DFT results

Crystal & Case & Functional & Remark & ⟨E_seg⟩ per solute atom (from its most stable bulk Al3Sc site, negative if bound) [eV] \\
\hline
O at the asymmetric 35.4° grain boundary (1 -4 1)/(-11 -4 5) (Σ27) in L12 Al3Sc & lowest arrangement found, 1.88 solute atoms per nm² & r2SCAN & not checked against measurements & -1.45 \\